CuCrS2 (#194) by MACE-MPA-0 (machine-learned potential) → formation energy -0.5 eV/atom